Calculated properties

With DFT (r2SCAN), we obtain for LiAl2SbO6 (Pmn21) a crystallographic density Dx of 4.79 g/cm³, an energy relative to competing phases of 56 meV/atom and a cohesive energy per atom of 5.37 eV per atom.